First-principles data

Q: What does optB86b-vdW give for the (001) surface of HfAs (Cmcm, no. 63) (4.4 Å film)?
A: The vacuum work function is 4.30 eV.